formula, symmetry, system, method, remark, result
amorphous ZrO2 on amorphous SiO2, -, Zr atom (bonded to 7 O at 1.96 to 2.46 Å; 2.7 Å from the defect's centre; 0.9 Å into the amorphous ZrO2 from the interface) at an O vacancy (charge +2; 2.8 Å into the amorphous ZrO2 from the interface) in a stack, HSE06 ΔSCF, atoms' shifts narrowly missed their lab check; one small model of the interface; includes a wider rearrangement of the stack; atoms move off their sites, Zr 3d binding energy shift relative to the average inside the defect-free amorphous ZrO2 0.90 eV
amorphous In-Ga-Zn oxide (In:Ga:Zn = 3:1:2), -, "In atom (bonded to 6 O; to 5 O without the defect; 2.70 Å from the defect) at interstitial H (charge -1; as a hydroxyl; nearest metals Ga at 2.6 Å, In at 2.7 Å, In at 2.7 Å, Zn at 2.8 Å and Zn at 2.8 Å)", HSE06 on r2SCAN geometries, "such values missed their lab check, which had only other elements; a learned potential made the glass; metals trap two of the electrons, and in HSE06 such forms are almost never as stable as charge +1; includes a lasting rearrangement of the glass", QCC C_Q for In-115 -167 MHz
HfO2/SiO2 gate stack on Si0.75Ge0.25(001) biaxially strained to Si, -, O atom (bonded to 2 Si at 1.63 to 1.65 Å with an angle of 137°; 2.5 Å from the defect's centre; at the Si0.75Ge0.25/SiO2 interface at the channel's lower face) at interstitial H (charge -1; 1.3 Å into the amorphous SiO2 from the Si0.75Ge0.25/SiO2 interface at the channel's lower face) in a stack, HSE06 ΔSCF, atoms' shifts narrowly missed their lab check; one small model of the interface; the alloy is an ordered stand-in, XPS binding-energy shift of O 1s from the same atom's defect-free value -0.45 eV
Al2SiO5 (amorphous), -, "reaction Si-O + H2 → Si-H + H-O of one molecule with one Si-O bond, one bond selected for low product energy, r = 1.61 Å, CN(attacked Si) = 4 O, CN(leaving O) = 1 Si + 1 Al, angle at the leaving atom 113°", r2SCAN on r2SCAN+rVV10 geometries, "barely checked against measurements; a learned potential made the glass; other bonds change too; probably about 0.2 eV too low, to judge by coupled cluster on molecules; the search is unsure in glasses with a metal; the highest of 2 saddles", energy of the transition state with respect to the separated reactants (free molecule and glass) 1.78 eV; energy barrier relative to the most stable pre-reaction complex at the bond 1.85 eV
bilayer of GaSe-type In2SSe (S-In-In-Se from the bottom) on InSe in AbbA BaaB stacking, -, "stacking written from the bottom layer up, anion sites capitalized, lattice mismatch fully accommodated by strain", HSE06 on r2SCAN+rVV10 geometries, not checked against measurements, calculated band gap Eg 1.9 eV
"thermal ALD of Ru on Ru(10-11) from Ru(cymene)(chd), then H2O", -, "doses: 10 Pa for 2 s then 100 Pa for 10 s, with 5 s purges, chd: 1,3-cyclohexadiene, cymene: p-cymene", a mean-field microkinetic model on optB88-vdW//rev-vdW-DF2 (worse than guessing on published processes), "this model missed its lab check; the model has no sink for the precursor's carbon, so any that stays limits growth; no growth of Ru, with solid RuO2 favoured; that may be false, as this functional puts deposition too far uphill", net Ru gain per ALD cycle at a substrate temperature of 200 °C 0.00 atoms/nm²
free-standing rutile (P42/mnm) GeO2(110) slab with 6 cation layers, -, "1 Si (on Ge) per 36 Å² 2×1 cell, clean faces, dopants in the first cation layer", r2SCAN+rVV10, not checked against measurements, solution energy (taking up α-cristobalite and giving off rutile GeO2) 0.655 eV per Si; ΔE_vac(doped) − ΔE_vac(undoped) with ΔE_vac taken as dopant-side face minus far face 0.12 eV
"partially F-substituted Ge(111):H (one H per top Ge atom, 7.2 H nm⁻² exchanged for F)", -, "removal of one surface atom as GeF4(g), 1.25 nm² supercell", rev-vdW-DF2//r2SCAN+rVV10, not checked against measurements; an upper bound, "lowest removal energy found among the sites, with any ligands supplied by the surface 2.96 eV"
hexagonal La2O3, "P-3m1, trigonal", "Fe incorporated on the La sublattice (Fe_La), charge +3, spin 2, about C1 symmetry, nucleus: O with 1 Fe at 1.73 Å and 3 La at 2.65 to 2.79 Å, 1.73 Å from the atom with the most spin", PBEsol on HSE06 geometries, "this charge is never the stable one; a lower, rearranged state exists; not a gapped ground state in this method", isotropic hyperfine parameter a for ¹⁷O -7.29 MHz; electron–nuclear dipolar coupling constant T for ¹⁷O (A∥ = A_iso + 2T) -4.78 MHz; spin-up minus spin-down electron count in the atom's Voronoi cell 0.189 electrons
cubic Y2O3, -, "Co incorporated on the Y sublattice (Co_Y), charge -2, spin 1, on the Y site with 6 O at a mean 2.28 Å, about C1 symmetry, nucleus: Y with 6 O at 2.21 to 2.36 Å, 3.26 Å from the atom with the most spin", PBEsol on HSE06 geometries, hardly checked against measurements for such a metal; the isotropic part lacks core polarization, A_iso(⁸⁹Y) 2.44 MHz; ⁸⁹Y dipolar hyperfine coupling constant T (A∥ = A_iso + 2T) 0.26 MHz
insertion reaction SiF4 + SiF2 → SiF3SiF3 in the gas phase, -, -, transition-state theory with Eckart tunneling on ωB97M-V//ωB97X-D3(BJ), this method missed its lab check on rates; may be far slower at low pressure, log10 of the fraction of collisions leading to reaction at 100 °C (high-pressure limit) -16.5; log10 of the fraction of collisions leading to reaction at 200 °C (high-pressure limit) -13.9; log10 of the fraction of collisions leading to reaction at 300 °C (high-pressure limit) -12.2; log10 of the fraction of collisions leading to reaction at 400 °C (high-pressure limit) -11.0
wurtzite GaN, P63mc, "Zn on Ga's site next to a vacancy of Ga, charge -1, spin 3/2, about C1 symmetry, nucleus: Ga with 4 N at 1.90 to 1.96 Å, 1.9 Å from the atom with the most spin", DFT-HSE06, the isotropic part lacks core polarization, "gallium-69 contact hyperfine constant -36.8 MHz; b(⁶⁹Ga) (axial hf term, A∥ = a + 2b) 0.75 MHz"
CH2C(C)O on the mixed aluminum/ruthenium-terminated RuAl (110) surface, -, -, rev-vdW-DF2, -, q_Bader(ads) -1.52 e; change in work function due to adsorption of one adsorbate per 1.01 nm² 0.02 eV; highest-frequency harmonic mode of the adsorbate 3138 cm^-1
"AlMe2(OiPr) adsorbed on Si(100)-(2×1), with one NH2 and one H on each dimer, and every NH2 on the same side of the row", -, "coverage 0.85 per nm², intact", ωB97M-V//r2SCAN+rVV10, "not checked against measurements; counts from the monomer, though the vapour can be largely dimers", "electronic adsorption energy ΔE_ads, exothermic negative -1.61 eV"
VN, "P-6m2, hexagonal", Ge incorporated on the vanadium sublattice (Ge_V), DFT-r2SCAN, not checked against measurements, "Ge impurity formation energy, referenced to bulk Ge and bulk V 5.88 eV"
rutile TiO2, "P4_2/mnm, tetragonal", "Re incorporated on the Ti sublattice (Re_Ti), charge 0, spin 3/2, about D2h symmetry, nucleus: Ti with 6 O at 1.92 to 2.00 Å, 2.99 Å from the atom with the most spin, mean of 2 alike", r2SCAN on HSE06 geometries, "not checked against measurements; the sign means little, as η is near 1", nuclear quadrupole coupling constant CQ of ⁴⁷Ti -14.7 MHz
amorphous In-Ga-Zn oxide (In:Ga:Zn = 3:2:1), -, "O atom (neighbours Ga at 1.81 Å (which has 4 O), Zn at 1.92 Å (4 O), In at 2.07 Å (5 O)), defect-free, quenched sample 2, 1 eV broadening, energy scale calibrated to ZnO's measured peak", LAK with a full core hole on r2SCAN geometries, not checked against measurements; a learned potential made the glass, peak absorption cross section at the oxygen K edge (1st peak out of 3) 0.85 Mb; maximum cross-section σ_max of O K-edge absorption peak 2 of 3 1.06 Mb; photoabsorption cross-section σ at the 3rd of 3 O K-edge peaks 0.45 Mb
hydroxylated monoclinic HfO2(-111) slab carrying 2.3 bridging and 2.3 terminal OH groups per square nanometer, -, "band of the antisymmetric Hf-O stretch of O bonded to three Hf and Mo (mixed with the Hf-O stretch of OH bonded to two Hf; the higher in wavenumber of 2 such; one mode per cell) at the reacting site after the step O-H* + MoF6 → O-MoF5* + HF, 1.3 nm² surface cell", r2SCAN+rVV10, "such values missed their lab check in r2SCAN+rVV10; other bonds also changed, which the equation doesn't show; the product may have lower forms; less sure, as it couples to atoms that were held", harmonic frequency 606 cm^-1; harmonic vibrational frequency upon H-to-D isotopic substitution 598 cm^-1
a-GaZnO (Ga:Zn = 5:1), -, "O atom (bonded to 3 Ga at 1.80 to 2.18 Å), quenched structure 5, no defects", DFT-r2SCAN, "such values missed their lab check; a learned potential made the glass; the sign means little, as η is near 1", C_Q (e²qQ/h) of ¹⁷O 5.05 MHz; ηQ 0.96
β-ZrF4(100), -, "ligand transfer F* + SOCl2 → Cl* + SOFCl, which hands Cl to a top Zr atom (originally bonded to 6 F), 1.54 nm² cell", transition-state theory on r2SCAN+rVV10, this method missed its lab check on barriers; a higher saddle may lie on the way; a lower path may exist, "common logarithm of the reaction frequency per free site in s⁻¹ at 150 °C, gas supplied at 1 Torr -2.1; common logarithm of the reaction frequency per free site in s⁻¹ at 250 °C, gas supplied at 1 Torr -1.7; common logarithm of the reaction frequency per free site in s⁻¹ at 350 °C, gas supplied at 1 Torr -1.3; log10 of the first-order rate constant in s⁻¹ for reaction of the adsorbed reactant at 150 °C -1.4; log10 of the first-order rate constant in s⁻¹ for reaction of the adsorbed reactant at 250 °C 1.4; log10 of the first-order rate constant in s⁻¹ for reaction of the adsorbed reactant at 350 °C 3.2"
a-In–Ga–Zn–O with cation ratio In:Ga:Zn = 1:2:1, -, "O atom (neighbours Ga at 1.85 Å (which has 4 O), Ga at 1.92 Å (5 O), In at 2.06 Å (4 O)), defect-free quenched configuration #6, spectral broadening 1 eV, measured ZnO peak used as the energy calibration standard", r2SCAN with a full core hole, not checked against measurements; a learned potential made the glass, peak absorption cross section at the oxygen K edge (1st peak out of 3) 1.27 Mb; maximum cross-section σ_max of O K-edge absorption peak 2 of 3 0.97 Mb; photoabsorption cross-section σ at the 3rd of 3 O K-edge peaks 0.53 Mb
the reaction 2 Ni(iPr-dad)2(g) + SiCl4(g) → Ni2Si(s) + 2 iPr-dad(g) + 6 C2H4(g) + 4 HCN(g) + 4 HCl(g), -, "iPr-dad: 1,4-diisopropyl-1,4-diazabutadiene", ωB97M-V with measured sublimation enthalpies and rev-vdW-DF2's formation energy of the solid, this method missed its lab check, ΔHr at 298 K 10.36 eV
W on Mo's site in a stack of monoclinic HfO2(010) between Mo(110) electrodes with 5.6 more O per nm², -, "in the electrode's outer plane at interface 1, at a site bonded to 9 Mo + 2 O, 9.4×10¹³ per cm²", DFT-PBEsol, one site in one model, "qB(W), the net Bader charge 0.45 e"
one Br atom on free-standing monolayer 1H-MoS2 with O in place of one S of the upper face, -, -, rev-vdW-DF2 on r2SCAN+rVV10 geometries, "r2SCAN+rVV10 missed the one such barrier measured; bonds of the sheet break open; new bonds form within the sheet; the atom probably desorbs more easily than it passes; partly strain, at r2SCAN+rVV10's lattice constant", "activation energy for crossing the sheet downward from its landing site 8.00 eV; Eb (from below, from the landing site) 8.13 eV"